Simulation summary

Within PBEsol, V2IrC in R-3m (remark: without LO-TO splitting) is found to have a top optical phonon of 741 cm⁻¹.
F1 K2 O2 Rh1 in P-3m1 was studied in r²SCAN (remark: without LO-TO splitting), where its top optical phonon equals 513 cm⁻¹.
Within PBEsol, Al2 Hf1 Ti1 in P4/mmm (+1.5% [001]/[110] shear strain) (remark: without LO-TO splitting) is found to have a top optical phonon of 313 cm⁻¹.
Ag1 Cu2 Se4 V1 in P-42m was studied in PBEsol+U (remark: without LO-TO splitting), where its top optical phonon equals 345 cm⁻¹.